DFT results

Se1 Te1 W1 [P-6m2, no. 187] by rev-vdW-DF2 => energy relative to the C2/m order with 65% unlike pairs 15.80 meV/atom